{"formula": "gas-phase dissociative ionization e⁻ + CoCl2(tmeda) → CoCl(tmeda)⁺ + Cl + 2 e⁻", "case": "tmeda: tetramethylethylenediamine", "xc": "B2GP-PLYP-D3(BJ)//ωB97X-D3(BJ)", "remark": "not checked against measurements", "thermochemical reaction threshold ΔE(0 K) [eV]": 9.69}
{"formula": "gas-phase dissociative ionization e⁻ + CdMe2 → CdMe + CH3⁺ + 2 e⁻", "xc": "CCSD(T)//ωB97X-D3(BJ)", "remark": "not checked against measurements", "thermochemical reaction threshold ΔE(0 K) [eV]": 12.48}
{"formula": "the gas-phase dissociative ionization e⁻ + CH3Br → CH3 + Br⁺ + 2 e⁻", "xc": "r²SCAN-D4//ωB97X-D3(BJ)", "thermochemical reaction threshold ΔE(0 K) [eV]": 14.63}
{"formula": "gas-phase dissociative ionization e⁻ + In(NHMe) → In⁺ + NHMe + 2 e⁻", "xc": "PBE0-D3(BJ)//ωB97X-D3(BJ)", "remark": "not checked against measurements", "thermochemical reaction threshold ΔE(0 K) [eV]": 8.41}
{"formula": "the gas-phase dissociative ionization e⁻ + Zr(NMe2)(OH) → Zr(NMe2)⁺ (rearranged) + OH + 2 e⁻", "xc": "ωB97M-V//ωB97X-D3(BJ)", "remark": "not checked against measurements; a ground state's spin is unsure; spin-contaminated", "thermochemical reaction threshold ΔE(0 K) [eV]": 11.17}
{"formula": "W(CO)4(OH2)⁻ + CO channel of dissociative attachment to W(CO)5(OH2) in the gas phase", "xc": "ωB97M-V//ωB97X-D3(BJ)", "remark": "not checked against measurements", "thermochemical reaction threshold ΔE(0 K) [eV]": 0.38}
{"formula": "gas-phase dissociative ionization e⁻ + Si(vinyl)F2 → SiF2 + C2H3⁺ + 2 e⁻", "xc": "ωB97M-V//ωB97X-D3(BJ)", "remark": "not checked against measurements", "thermochemical reaction threshold ΔE(0 K) [eV]": 10.38}
{"formula": "the gas-phase dissociative ionization e⁻ + MoCpCl(CO) → MoCp(CO)⁺ + Cl + 2 e⁻", "xc": "ωB97M-V//ωB97X-D3(BJ)", "remark": "not checked against measurements", "thermochemical reaction threshold ΔE(0 K) [eV]": 10.89}
{"formula": "Te⁺ + S + 2e⁻ channel of gas-phase TeS electron ionization", "xc": "CCSD(T)//ωB97X-D3(BJ)", "remark": "not checked against measurements", "thermochemical reaction threshold ΔE(0 K) [eV]": 11.99}
{"formula": "gas-phase reaction e + TaOCl2 → TaOCl + Cl⁺ + 2e", "xc": "B2GP-PLYP-D3(BJ)//ωB97X-D3(BJ)", "remark": "not checked against measurements; a ground state's spin is unsure; lacks the spin-orbit correction", "thermochemical reaction threshold ΔE(0 K) [eV]": 18.27}
{"formula": "the gas-phase dissociative electron attachment e⁻ + WClBr2 → WBr2 + Cl⁻", "xc": "CCSD(T)//ωB97X-D3(BJ)", "remark": "not checked against measurements", "thermochemical reaction threshold ΔE(0 K) [eV]": 0.83}
{"formula": "gas-phase dissociative electron attachment e⁻ + IrCp(N2) → Ir(N2)⁻ + Cp", "xc": "B2GP-PLYP-D3(BJ)//ωB97X-D3(BJ)", "remark": "not checked against measurements; a ground state's spin is unsure", "thermochemical reaction threshold ΔE(0 K) [eV]": 2.17}
{"formula": "the gas-phase dissociative electron attachment e⁻ + GeF2(OH) → GeF(OH)⁻ + F", "xc": "ωB97M-V//ωB97X-D3(BJ)", "remark": "not checked against measurements", "thermochemical reaction threshold ΔE(0 K) [eV]": 2.52}
{"formula": "gas-phase dissociative electron attachment e⁻ + AlCl2(dmae) → AlCl(dmae)⁻ + Cl", "case": "dmae: 2-dimethylaminoethoxo", "xc": "PBE0-D3(BJ)//ωB97X-D3(BJ)", "remark": "not checked against measurements", "thermochemical reaction threshold ΔE(0 K) [eV]": 4.33}
{"formula": "electron-attachment-induced fragmentation of vapor-phase MgCl(SH) into Mg(SH)⁻ and neutral Cl", "xc": "ωB97M-V//ωB97X-D3(BJ)", "remark": "not checked against measurements", "thermochemical reaction threshold ΔE(0 K) [eV]": 3.37}
{"formula": "gas-phase dissociative ionization e⁻ + InH2(OiPr) → InH2⁺ + OiPr + 2 e⁻", "xc": "B2GP-PLYP-D3(BJ)//ωB97X-D3(BJ)", "remark": "not checked against measurements", "thermochemical reaction threshold ΔE(0 K) [eV]": 10.13}